h-boron nitride (space group P6$_{3}$/mmc, no. 194), N–vacancy complex (NB–VB), at the measured lattice, charge +1, spin 1, about C2v symmetry, nucleus: B with 3 N at 1.43 to 1.47 Å, 2.51 Å from the atom with the most spin, mean of 2 alike
functional: hybrid DFT (HSE06)
¹¹B quadrupolar coupling constant C$_{Q}$: 3.53 MHz
EFG asymmetry parameter η: 0.21
∫(ρ↑ − ρ↓) dV over the atom's Voronoi cell: 0.019 electrons
PAW-sphere p spin population of the atom: 0.006 electrons